First-principles data

* MgPt2P (space group Pnma): DFT-r2SCAN mean imaginary part of the interband dielectric function from 800 to 2500 nm 26